Pm-3n Nb3Au(110) on F-43m TiPtGe(110) by r²SCAN+rVV10 with HSE06 band edges (remark: this method failed a lab check: a barrier's change between two metals on one substrate) → electron Schottky barrier 0.98 eV, hole Schottky barrier 0.53 eV
Ti3Au/H-terminated diamond(100) by r²SCAN with HSE06 band edges (remark: this method failed its lab check) → electron Schottky barrier 4.06 eV, hole Schottky barrier 1.24 eV